Computed values

Calculations on Mg2Cd2SSe2Te (space group Amm2) with PET-OMat-S (machine-learned potential) yield a compression modulus of 43 GPa.
With HISS, we obtain for Ir2Cu5 (space group C2/m) a volume of 13 Å³ per atom.
With N12, we obtain for TaNb3B3C (space group Cm) a DOS within ~0.4 eV of E_F of 0.338 states/eV per atom.
Calculations on zirconium(IV) oxide (ZrO2) (space group Pca21) with AM05 (remark: doubtful: it includes the strain energy of another functional's geometry) yield a ΔE relative to P21/c of 21.55 meV atom⁻¹.
Calculations on Pb6S3SeTe2 (space group C2/m) with HSE06 yield an a-axis lattice constant of 14.49 angstrom, a unit-cell edge length b of 4.370 angstrom, a lattice parameter c of 12.37 angstrom, a crystal density of 7.838 g cm⁻³, a mean nearest-neighbour distance of 3.029 angstrom and a β angle of the conventional unit cell of 115.2 °.
With PET-OMat-S (machine-learned potential), we obtain for KPt2As2 (space group I4/mmm) a formation energy from the elements of -0.4 eV atom⁻¹.
Calculations on Mg2LaTaO6 (space group R-3) with SevenNet-0 (machine-learned potential) yield a compression modulus of 144 GPa.
Calculations on ZnVN2 (space group R-3m) with PBEsol yield a θ_D from elastic constants of 575.4 K.